## tetragonal Ga1 Te2 Ti5 (I4/mcm, No. 140)
r2SCAN meta-GGA results
Ga–Ga nearest-neighbor distance: 2.60 Å
Ti–Ti nearest-neighbor distance: 2.60 Å
first-neighbor distance r(Ti–Ga): 2.70 Å
first-neighbor distance r(Ti–Te): 2.74 Å

## monoclinic ordered Cs0.4Rb0.6Br (C2/m, No. 12)
r2SCAN+rVV10 results
first-neighbor distance r(Rb–Br): 3.26 Å
first-neighbor distance r(Cs–Br): 3.66 Å